Computed values

When Ba-doped rock-salt CaO (8 Ba replacing Ca in 16 formula units) (one quasi-random cell, stress-free, space group P1) is calculated with LDA (remark: not checked against measurements), the theoretical bandgap is 2.34 eV.
We ran optB88-vdW//rev-vdW-DF2 on the reaction Ru(cymene)(tmm)* → Ru(cyclo[C(CH(CH3)2)CHCHC(CH2)CHCH])(tmm)* + H* on Ru(0001) precovered with 7.5 NH per nm² (1.59 nm² cell, cymene: p-cymene, tmm: trimethylenemethane) (remark: the same calculation in rev-vdW-DF2 missed its lab check on clean surfaces' barriers; the layer has a lower arrangement that the search missed) and found that its energy barrier for the surface reaction from the adsorbed initial state is 1.06 eV.
When a Ga atom (bonded to 4 O; 3.74 Å from the defect) at an O vacancy (charge 0; the missing O was bonded to 3 In and 1 Ga; nearest metals In at 1.8 Å, In at 2.0 Å, Ga at 2.1 Å, In at 2.7 Å and Ga at 3.7 Å) in amorphous In-Ga-O with In:Ga = 3:1 is calculated with r²SCAN (remark: not checked against measurements; a learned potential made the glass; it may ionize in a larger cell; with the core hole its sign may differ), the ΔEB(Ga 1s, initial state) with respect to the pristine-film Ga average is 0.24 eV and the initial-state contribution to the Ga 1s binding energy shift, referenced to the same atom with no defect present is 0.11 eV.
We ran DD-PBE0 on r²SCAN geometries on an extra Ge atom in organosilicate glass (SiCOH) with CH2 as a quarter of its bridges (charge 0, mean over cells' lowest sites) (remark: not checked against measurements; the glass is a bond-switching model) and found that its solution energy relative to a free Ge atom is -1.55 eV.
We ran r²SCAN on Mo substituting for Si at the coincidence interface of tetragonal WSi2(110) with Ti-terminated TiN(111) (substituting on the most open Si site, one solute atom per 0.71 nm², matched at 4:9 surface cells, rotated by 0.2°, TiN strained by 1.2% and 0.4%) (remark: not checked against measurements; an idealized interface, with no sites tried inside the TiN) and found that its E_seg relative to a substitutional site in bulk WSi2 (negative if bound) is -2.32 eV.
We ran rev-vdW-DF2 on the band of the O-H stretch of OH bonded to Hf (the highest in wavenumber of 3 such; one mode per cell) at the reacting site after the step O-HfCl(OH)2* + H2O → O-Hf(OH)3* + HCl (earlier: HfCl4 binds at O-H and loses Cl as HCl, then H2O replaces the grafted group's Cl with OH, releasing HCl (twice)) on α-cristobalite SiO2(101) with 4.9 single silanols per nm² (1.6 nm² cell) (remark: the product may have lower forms) and found that its mean bond length ⟨r⟩ of the stretching bonds is 0.964 Å.
We ran r²SCAN on B at a vacancy trap on the N sublattice of V2N in P-31m, #162 (the lowest of the inequivalent N sites, B next to 6 V) and found that its closest B-V contact is 2.05 Å and its off-center displacement of B from the vacancy at the nearest ideal N site is 0.00 Å.
When a substrate-free cubic CeO2 film (Fm-3m fluorite phase, (111) orientation, 6 cation layers) (1×2 cell, bare, doped with 1 Zr for Ce per 102 Å² cell, dopants in the outermost cation layer) is calculated with one-shot HSE06 on r²SCAN+rVV10 orbitals and geometries (remark: not checked against measurements; the k-mesh can miss a band edge), the ionization energy of the surface near the dopants is 7.08 eV and the E_vac − E_VBM at the far surface is 7.05 eV.